Simulation summary

When Pd3Se2 in R32 is calculated with r²SCAN+rVV10, the formation energy is -0.30 eV/atom.